Calculated properties

## alpha-Al2O3, nearest-neighbor Hf_{Al}–Y_{Al} pair, charge 0, spin 1/2, about C3 symmetry, nucleus: O with 3 Al at 1.84 to 1.98 Å and 1 Hf at 2.04 Å, 2.04 Å from the atom with the most spin, mean of 3 alike
r²SCAN on HSE06 geometries results
remark: in a test radical the isotropic part was over 25% off the all-electron value
isotropic hyperfine parameter a for ¹⁷O: -1.63 MHz
anisotropic ¹⁷O hyperfine coupling constant b (A∥ = a + 2b): -2.46 MHz

## AlN (P63mc), wurtzite structure, in compression along [2-1-10], other stresses relaxed
r2SCAN meta-GGA results
remark: past the first instability in r2SCAN
(V − V0)/V0 at 14% strain in compression: -9.1 %

## amorphous Ga2O3, 108 O atoms, defect-free, quenched sample 7
r2SCAN meta-GGA results
remark: such values missed their lab check; a learned potential made the glass
all-site mean magnitude of C_Q (e²qQ/h) for ¹⁷O: 5.27 MHz
site-averaged magnitude of the ¹⁷O NMR quadrupolar coupling C_Q (99 sites with 3 metal atoms in the first coordination shell): 5.46 MHz
site-averaged magnitude of the ¹⁷O NMR quadrupolar coupling C_Q (7 sites with 4 metal atoms in the first coordination shell): 2.54 MHz

## pristine β-Si3N4(0001), band of the N-C stretch of CH2 bonded to C and N (mixed with the rock of CH3 bonded to C; the 2nd highest in wavenumber of 4 such; one mode per cell) at the reacting site after the step Hf(NEtMe)4 → Hf(NEtMe)3* + NEtMe*, 1.5 nm² cell
r²SCAN+rVV10 results
remark: such values missed their lab check in r2SCAN+rVV10; the product may have lower forms
harmonic frequency: 1029 1/cm

## gaseous AsHF2, name: difluoroarsine
G0W0@ωB97X-D3(BJ)//ωB97X-D3(BJ) results
remark: not checked against measurements
binding energy of occupied level 8, counted from the highest, with levels of like energy grouped: 21.6 eV
binding energy of occupied level 9, counted from the highest, with levels of like energy grouped: 36.9 eV

## amorphous In-Ga-Zn oxide (In:Ga:Zn = 3:1:1), O atom (bonded to 2 In, 1 Ga and 1 Zn; 2.95 Å from the defect) at interstitial H (charge -1; as H on metal; nearest metals Zn at 1.6 Å, In at 2.0 Å, In at 2.7 Å, Ga at 3.1 Å and In at 3.4 Å)
r2SCAN meta-GGA results
remark: not checked against measurements; a learned potential made the glass; usually not the lowest form at this charge; without the cell's charged background, about 0.2 eV higher per unit of positive charge; with the core hole its sign may differ
initial-state O 1s binding energy relative to the average for oxygen in the defect-free film: 0.22 eV
initial-state chemical shift of the O 1s XPS binding energy from the same atom's defect-free value: -0.07 eV

## H-terminated 4H-SiC(0001) (one H per surface Si atom), etch step (*C)3Si• + HF(g) → (*C)3SiF + H(g) (the dangling bond taking F from HF), 0.98 nm² cell
r²SCAN+rVV10 results
remark: on the hexagonally stacked one of this polytype's two terraces
zero-point energy correction to the barrier relative to the adsorbed reactant: -0.13 eV
zero-point energy correction to the TS energy with respect to the isolated reactants: -0.10 eV
ΔZPE_ads (before reaction): 0.03 eV
zero-point correction ΔE_ZPE to the energy of reaction from isolated reactants to isolated products: -0.16 eV

## bixbyite Y2O3, nearest-neighbor N_{O}–N_{O} pair, charge +3, spin 1/2, about C1 symmetry
HSE06 hybrid DFT results
sum of N atomic spin populations: 0.86 electrons
sum of O atomic spin populations: 0.06 electrons
sum of Y atomic spin populations: 0.08 electrons

## amorphous In-Ga-Zn oxide (In:Ga:Zn = 1:4:1), O atom (bonded to 1 In and 2 Ga; 3.41 Å from the defect) at interstitial H (charge -1; as H on metal; nearest metals Zn at 1.8 Å, In at 1.9 Å, Ga at 2.9 Å, Zn at 2.9 Å and In at 3.1 Å)
r2SCAN meta-GGA results
remark: such values missed their lab check; a learned potential made the glass; usually not the lowest form at this charge
¹⁷O QCC (C_Q): 5.82 MHz
electric field gradient asymmetry parameter: 0.39

## GaN, nearest-neighbor Fe_{Ga}–Li_{Ga} pair, charge 0, spin 5/2, about C1 symmetry, nucleus: Ga with 4 N at 1.94 to 1.95 Å, 3.21 Å from the atom with the most spin
r²SCAN on HSE06 geometries results
remark: the ground state is unsure; may be spin-contaminated; the isotropic part lacks core polarization; in a test radical the isotropic part was over 25% off the all-electron value
Fermi contact term for ⁶⁹Ga: 18.8 MHz
b(⁶⁹Ga) (axial hf term, A∥ = a + 2b): 2.03 MHz

## surface obtained from bare a-InGaZnO4 by exchanging 3.4 O per nm² for 2 F apiece, removal of one surface atom as GaF3(g), 1.16 nm² cell
RPBE//r²SCAN+rVV10 results
remark: not checked against measurements; a rebuilt layer, which a real surface needn't reach; an upper bound; one patch of a glass that a learned potential made
E_rem, lowest value among the sites found, any ligands sourced from the surface: 4.34 eV

## amorphous Ga-Zn oxide (Ga:Zn = 1:1), O atom (bonded to 2 Ga and 1 Zn; 3.11 Å from the defect) at interstitial H (charge +1; as a hydroxyl; nearest metals Zn at 2.4 Å, Zn at 2.4 Å, Zn at 2.6 Å, Ga at 2.7 Å and Zn at 2.7 Å)
r2SCAN meta-GGA results
remark: such values missed their lab check; a learned potential made the glass; includes a lasting rearrangement of the glass; the sign means little, as η is near 1
¹⁷O QCC (C_Q): 5.46 MHz
electric field gradient asymmetry parameter: 0.90

## 2H-MoS2, nearest-neighbor F_{S}–O_{S} pair, 2H polytype, at the measured lattice, charge 0, Cs symmetry, local vibrational mode: the 3rd highest of 4
r2SCAN meta-GGA results
fractional contribution of the defect's oxygen atom to the kinetic energy of the mode: 0.89
kinetic energy distribution (KED) fraction for one molybdenum atom 2.02 Å from the defect's oxygen: 0.05
inclination to the c axis of the motion of the oxygen atom in the defect: 88 °

## InP, Mn_{In} defect, charge -1, spin 5/2, about Td symmetry, nucleus: In with 4 P at 2.55 to 2.56 Å, 7.22 Å from the atom with the most spin, mean of 12 alike
HSE06 hybrid DFT results
remark: the isotropic part lacks core polarization
Fermi contact hyperfine parameter a of ¹¹⁵In: 0.97 MHz
b(¹¹⁵In) (A∥ = a + 2b): 0.05 MHz

## amorphous In-Zn oxide (In:Zn = 1:2), O atom (bonded to 2 In and 2 Zn; 3.86 Å from the defect) at an O vacancy (charge +2; the missing O was bonded to 1 In and 3 Zn; nearest metals Zn at 2.5 Å, In at 2.8 Å, Zn at 2.9 Å, Zn at 3.0 Å and Zn at 3.1 Å)
LAK on r²SCAN geometries results
remark: such values missed their lab check; a learned potential made the glass
¹⁷O QCC (C_Q): -2.34 MHz

## nitrided Si(001)/SiO2 stack, added O atom (bonded to 2 Si at 1.62 to 1.64 Å with an angle of 155°; 0.9 Å into the Si from the interface) at a regular Si-Si bond with added O (charge 0; 1.1 Å into the Si from the interface) in a stack
HSE06 hybrid DFT results
remark: one small model of the interface
q_IAO(O) in the ground state: -0.91 e

## isolated Cu adatom at the A-type step (square microfacet) of Ag(111)
transition-state theory on PBEsol with r²SCAN+rVV10's prefactor results
remark: the same calculation in r2SCAN+rVV10 missed its lab check on barriers
jump rate per path parallel to the step at its foot, 25 °C: 200000 s⁻¹
jump rate per path parallel to the step at its foot, 100 °C: 5.8e+06 s⁻¹
jump rate per path parallel to the step at its foot, 250 °C: 2.7e+08 s⁻¹
jump rate per path parallel to the step at its foot, 400 °C: 2.3e+09 s⁻¹

## the reaction HCOOH* → CHOH* + O* on Ru(10-15) precovered with 1.2 dmpd per nm², 1.69 nm² cell, dmpd: 2,4-dimethylpentadienyl
harmonic transition-state theory on r²SCAN+rVV10//rev-vdW-DF2 results
remark: the same calculation in rev-vdW-DF2 missed its lab check on clean surfaces' barriers; any barrier to entering the layer is left out
log₁₀ of the reaction probability per gas-surface collision at 300 °C, without blocking by the layer: -0.1

## amorphous indium gallium zinc oxide with an atomic ratio of In:Ga:Zn = 1:1:2, O atom (neighbours Zn at 1.82 Å (which has 4 O), Zn at 1.91 Å (4 O), In at 2.14 Å (6 O)), defect-free, quenched sample 8, 1 eV broadening, energy scale calibrated to ZnO's measured peak
LAK with a full core hole on r²SCAN geometries results
remark: such values missed their lab check; a learned potential made the glass
photon energy of the 5th of 6 absorption maxima at the oxygen K edge: 544.5 eV
photon energy of the 6th of 6 absorption maxima at the oxygen K edge: 547.2 eV

## thermal ALD of ZrAl3 on Al-terminated D023-ZrAl3(110) from Zr(N(CH3)2)4, then Al(N(CH3)2)3, then H2, doses: 10 Pa for 2 s then 100 Pa for 10 s then 100 Pa for 10 s, with 5 s purges
a mean-field microkinetic model on r²SCAN+rVV10//rev-vdW-DF2 (worse than guessing on published processes) results
remark: this model missed its lab check; growth from the precursor alone may be false; the model has no sink for the precursor's carbon, so any that stays limits growth; saturation is unsure, as dense layers rebuild the surface; no growth of ZrAl3, with solid AlN favoured; that may be false, as this functional puts deposition too far uphill
net number of Al atoms deposited per unit area per cycle at 100 °C: 0.00 atoms/nm²
net number of Zr atoms deposited per unit area per cycle at 100 °C: 0.00 atoms/nm²

## gaseous TaCl(OH), name: chloro(hydroxo)tantalum
binary-encounter-Bethe (BEB) theory on G0W0 levels//ωB97X-D3(BJ) results
remark: not checked against measurements; a ground state's spin is unsure
peak total electron-impact ionisation cross-section: 11.6 Å²
incident electron energy at maximum ionization cross section: 66 eV

## initially bare Cu2O(111), after adsorbing 0.8 HCl per nm², reaction HCl(g) → HCl(surface, split or whole), 1.24 nm² cell
RPBE//r²SCAN+rVV10 results
remark: not checked against measurements; a rebuilt layer, which a real surface needn't reach; its electronic state is in doubt
avg. reaction energy, zero to current coverage: -1.96 eV

## gaseous Al(C5H7O3)3 (C5H7O3 has SMILES COC(=O)C=C(C)[O-]), from the crystal with space group P-1, 2 formula units per primitive cell
rev-vdW-DF2 results
smallest harmonic vibrational wavenumber ν̃_min: 12 1/cm

## Nb4N3 (I4/mmm), O trapped at a vacancy of N, the lowest of the inequivalent N sites
PBEsol on rescaled r²SCAN geometries results
remark: not checked against measurements; the lowest interstitial has a host atom off its site, which may take a high barrier to reach; in the undisturbed crystal it would dissolve less, bind to vacancies more strongly and perhaps move faster
log10 of the vacancy-to-host-atom ratio at which half of the oxygen is trapped at 100 °C: -15.5
log10 of the vacancy-to-host-atom ratio at which half of the oxygen is trapped at 400 °C: -8.6
log10 of the vacancy-to-host-atom ratio at which half of the oxygen is trapped at 800 °C: -5.3

## PtSi (Pnma), cleavage on the (101) plane, MnP-type structure, axes b < a < c, cut between atomic planes 0.78 Å apart, with Si outermost on both sides
PBEsol on rescaled r²SCAN geometries results
remark: not checked against measurements; in r2SCAN the structure is unstable, or nearly so, even before it's strained
relaxed cleavage energy (sum over both faces, 1×1 cell): 2.96 J/m^2
ideal work of separation W_sep to create two unrelaxed surfaces: 3.44 J/m^2
maximum traction under rigid separation (estimated at the r2SCAN peak-traction opening): 28.4 GPa

## shorted FeCAP made of (001)-oriented Pca21 Hf0.5Zr0.5O2 and Au(111) electrodes, 8 cation planes thick, ordered alloy, fcc Au strained to fit the film, abrupt single-domain model, polarization counted from cubic fluorite
RPBE on r²SCAN+rVV10 geometries results
remark: the same calculation in r2SCAN+rVV10 missed its lab check; an electrode reconstructed; includes any change in the interface's bonding
electron barrier change ΔΦn upon polarization switching (away from the electrode minus toward it): -0.10 eV

## an SnS-type monolayer of Sn2SSe (Sn and S above, Sn and Se below), uniform polarization reversal at fixed lattice
DFT-LDA results
remark: not checked against measurements
energy barrier ΔE for ferroelectric switching: 6.73 meV per 4-atom cell

## pristine (101) facet of anatase TiO2, F atom (bonded to Xe, and to Ti of the surface) of intact adsorbed XeF2, coverage 0.86 per nm²
r²SCAN+rVV10 results
remark: at best metastable, as a reacted form is lower
length of the F–Xe bond: 2.07 Å
interatomic distance of the F-Ti bond (adsorbate to substrate): 2.17 Å
vertical offset Δz from the highest non-H atom of the pre-adsorption surface: 1.3 Å

## adsorbate-free RuAl(110), ordered monolayer of the thiol C18H38S (R-SH → RS* + ½ H2, R = octadecyl), 5.32 molecules per nm², 2 per cell
rev-vdW-DF2 results
remark: this kind of calculation missed its lab check; r2SCAN+rVV10's magnetism here may be an artefact
d_SAM (top uncoated-surface atom to top adsorbate atom, excl. H): 22.6 Å

## second transition state in the aqueous cleavage of the Zr-O bond of Zr(OSiH3)2(OH)-OSiH3 (a cluster model of a silicate of Zr) by HF2⁻, 3 further explicit waters, etchant at 1 mol/L, a path on which the metal first binds the new group; at this point: Zr-F forms and Zr-O breaks
ωB97M-V/SMD//B3LYP-D4 results
bond order (Wiberg) of the Zr–O linkage to the departing fragment: 0.72
net atomic charge of the zirconium centre from intrinsic atomic orbitals: 1.74 e
IAO-derived partial atomic charge on the O being displaced: -0.97 e
WBI(Zr–F, forming): 0.16

## SiH3N(CH3)2 adsorbed on Si-terminated NiSi2(111) precovered with 5.2 CH2CHCH2 per nm², 1.15 nm² cell
rev-vdW-DF2 results
remark: the surface itself rearranges; the layer has a lower arrangement that the search missed; the search may have missed a lower arrangement of the layer
q_Bader(ads): 0.01 e
Δφ on adsorption: -0.02 eV
harmonic ν_max of the adsorbate: 2999 1/cm

## hydroxylated bixbyite In2O3(111), with 3.4 bridging OH per nm², band of the O-H stretch of hydrogen-bonded OH bonded to three In (one mode per cell) at the reacting site after the step O-H* + HfCl4 → O-HfCl3* + HCl, 1.8 nm² cell
r²SCAN+rVV10 results
remark: the product may have lower forms
mean bond distance of the stretching bonds: 0.975 Å
Cartesian spring constant between the bonded atoms along the internuclear axis: 43.8 eV/Å²
H-bond length d(H···Cl): 2.26 Å